According to r2SCAN+rVV10, a free-standing (001) film of 2 cation layers cut from monoclinic (P21/c) Hf0.5Zr0.5O2 (Hf and Zr in alternate planes, in-plane lattice relaxed, with areas as cut, bare) (remark: not checked against measurements; the film left that phase as it relaxed, and what it became depends on the search) has an energy released on relaxing the in-plane lattice parameters of 500.8 meV per cation. According to CCSD(T)//ωB97X-D3(BJ), the gas-phase ion-pair formation e⁻ + IrMe(CO)3 → IrMe(CO)2⁻ + CO⁺ + e⁻ (remark: not checked against measurements) has a reaction threshold energy from thermochemistry at 0 K of 14.10 eV. According to transition-state theory with Eckart tunneling on PW6B95-D3(BJ)//ωB97X-D3(BJ) (ωB97X-V for some structures), the exchange reaction Co(CH2CHCH2)(CO)3(g) + BCl3(g) → CoCl(CO)3(g) + BCl2CH2CHCH2(g) (remark: not checked against measurements; part of the path wasn't followed, so the barrier may be higher; needs a change of spin, so may be far slower) has a log10 of the HPL rate coefficient (cm³ molecule⁻¹ s⁻¹) on the singlet PES at 100 °C of -25.5, a log10 of the HPL rate coefficient (cm³ molecule⁻¹ s⁻¹) on the singlet PES at 200 °C of -23.3, a log10 of the HPL rate coefficient (cm³ molecule⁻¹ s⁻¹) on the singlet PES at 300 °C of -21.9 and a log10 of the HPL rate coefficient (cm³ molecule⁻¹ s⁻¹) on the singlet PES at 400 °C of -20.9. At the rev-vdW-DF2 level, an ordered monolayer of the amine C12H27N (R-NH2 → RNH2*, R = dodecyl) on clean ruthenium (10-10) surface (4.36 molecules/nm², 1 per cell) (remark: this kind of calculation missed its lab check; such tilts were far too large) shows a chain tilt angle from the surface normal of 39 °. According to DFT (PBEsol), the B step edge (close-packed, triangular microfacet) on the (111) face of Pt in Fm-3m (non-reconstructed (221) vicinal slab, 1 ML step height, 8.0 Å terrace width) has an E_step(unrelaxed) − E_step(relaxed) per step period of 263 meV, a total coordination deficit per step period relative to the terraces (r_cut = 3.32 Å) of 2, a periodicity L along the step direction of 2.77 Å and a height of the surface step of 2.26 Å. At the harmonic transition-state theory on r2SCAN+rVV10//rev-vdW-DF2 level, (CH3)2NNH2* → CH3N(CH2)NH2* + H* on Mo(110) precovered with 10.7 CO/nm² (surface cell area 1.12 nm²) (remark: the same calculation in rev-vdW-DF2 missed its lab check on clean surfaces' barriers; the barrier may be too high, as the path starts above the reactants' lowest state; may be too fast, as any rise to the separated fragments isn't counted; further bonds break past the saddle) shows a base-10 logarithm of the forward reaction rate constant in s⁻¹ at 200 °C of 1.2, a base-10 logarithm of the forward reaction rate constant in s⁻¹ at 300 °C of 3.3 and a base-10 logarithm of the forward reaction rate constant in s⁻¹ at 400 °C of 4.9. At the harmonic transition-state theory on rev-vdW-DF2 level, Co(CH3N(CH3)CH2CHN(CH3)CH3)Cl2* dissociation to CoCl2* and CH3N(CH3)CH2CHN(CH3)CH3* on Si-terminated CoSi2(111) (remark: this method missed its lab check on barriers; a bond is so stretched that an adsorbate may be little more than its pieces) shows a base-10 logarithm of the forward reaction rate constant in s⁻¹ at 200 °C of 12.6, a base-10 logarithm of the forward reaction rate constant in s⁻¹ at 300 °C of 12.9 and a base-10 logarithm of the forward reaction rate constant in s⁻¹ at 400 °C of 13.1. At the DD-RSH-CAM level, boron substituting for lead in rock-salt PbSe shows a B–Se nearest-neighbour bond length for charge +1 of 1.96 Å and a displacement of B from the lattice site in charge state +1 of 1.41 Å. According to HSE06 (partly with r2SCAN force constants) + T-matrix and Boltzmann transport, Cl on C's site in 4H-SiC in P63mc (4H polytype, hexagonal (h) C site, neutral, 1 unpaired electron, 1e20 defects/cm³) (remark: the same calculation in r2SCAN missed its lab check; leaves out scattering by the defect's spin or reorientation; from a small supercell, whose images affect the defect strongly) has a mean rate of pure mass-difference scattering of phonons by defects at 2 THz of 0.052 ns⁻¹, a mean rate of pure mass-difference scattering of phonons by defects at 3 THz of 0.28 ns⁻¹, a mean rate of pure mass-difference scattering of phonons by defects at 4 THz of 1.0 ns⁻¹, a mean rate of pure mass-difference scattering of phonons by defects at 6 THz of 8.0 ns⁻¹, a mean rate of pure mass-difference scattering of phonons by defects at 8 THz of 47 ns⁻¹ and a mean rate of pure mass-difference scattering of phonons by defects at 12 THz of 22 ns⁻¹. According to r2SCAN ΔSCF on r2SCAN+rVV10 geometries, a Cl atom (bonded to Mo) of intact adsorbed MoO2Cl2 on bare bixbyite In2O3(111) (coverage 0.56 per nm²) (remark: not checked against measurements; at best metastable, as a reacted form is lower) has a ΔBE_initial(Cl 2p3/2) vs. Cl bonded to Mo in MoO2Cl2(g) of -0.95 eV. At the BEEF-vdW on rev-vdW-DF2 geometries level, an ordered monolayer of the thiol C12H26S (R-SH → RS* + ½ H2, R = dodecyl) on clean copper (110) surface (5.58 molecules/nm², 1 per cell) (remark: not checked against measurements; without the metal adatoms that real thiolates bind; a thicker slab binds a little more weakly) shows a reaction energy per molecule relative to the uncoated surface and gas-phase molecules (negative = favorable) of -1.81 eV. At the r2SCAN-D4/SMD//B3LYP-D4 level, water-induced Si–Br bond scission in the Si(SiH3)3–Br cluster model of post-halogen-etch Si in aqueous media (1 further explicit water, in pure water, associative path) (remark: this method missed its lab check; rough, as its top isn't a saddle) shows a Gibbs free energy barrier at 25 °C (largest rise from the reactants or any preceding minimum) of 64.3 kJ mol⁻¹ and a log₁₀(k_TST/s⁻¹) per bond (pure H₂O, 25 °C) of 1.5. According to LAK on r2SCAN geometries, an O atom (bonded to 2 Ga and 2 Zn at 1.83 to 2.14 Å) in amorphous InGaZnO_x (In/Ga/Zn molar ratio 1/4/1) (melt-quench model no. 5, without defects) (remark: such values missed their lab check; a learned potential made the glass) has an electric quadrupole coupling constant C_Q of the O-17 nucleus of -2.60 MHz. According to DFT (PBEsol), the band of the O-H stretch of OH bonded to Si (2 modes per cell) at the reacting site after the step O-Hf(C5H5)2Cl* + H2O → O-Hf(C5H5)2(OH)* + HCl (earlier: HfCp2Cl2 binds at O-H and loses Cl as HCl) on α-cristobalite SiO2(101) surface with 4.9 single silanol groups per nm² (cell area 1.6 nm²) (remark: not checked against measurements; another conformer than in r2SCAN+rVV10; the product may have lower forms) has an I_IR per cell (E ⊥ surface) of 34 km/mol. According to r2SCAN+rVV10, the reaction Si-C + CH3OH → Si-OCH3 + H-C of one molecule with one Si-C bond in amorphous organosilica (SiCOH) with a quarter of its siloxane linkages replaced by Si-CH2-Si (represented by Si32C16O48H32) (scissile bond of 1.86 Å chosen to give a low-energy transition structure, attacked Si center bearing 3 O and 1 C, departing C bearing 2 H and 2 Si, angled 108°, 111° and 114° from that bond) (remark: barely checked against measurements; the glass is a bond-switching model; probably about 0.2 eV too low, to judge by coupled cluster on molecules) has an E(TS) − E(free molecule) − E(empty glass) of 1.43 eV and a ΔE‡ relative to the molecule's lowest minimum beside the bond of 1.92 eV. At the transition-state theory on r2SCAN+rVV10 level, the reaction O-H* + Co(iPr-amd)2 → O-Co(iPr-amd)* + HiPr-amd (first ligand exchange; iPr-amd = N,N'-diisopropylacetamidinato) on hydroxylated α-Al2O3(0001), with 15.3 bridging OH per nm² (1.37 nm² cell) (remark: this method missed its lab check on barriers; crowded by its periodic images; the products lie above the transition state) shows a common logarithm of the rate constant in s⁻¹ for the adsorbed reactant to cross the barrier at 100 °C of 8.3, a common logarithm of the rate constant in s⁻¹ for the adsorbed reactant to cross the barrier at 200 °C of 9.2, a common logarithm of the rate constant in s⁻¹ for the adsorbed reactant to cross the barrier at 300 °C of 9.9 and a common logarithm of the rate constant in s⁻¹ for the adsorbed reactant to cross the barrier at 400 °C of 10.3.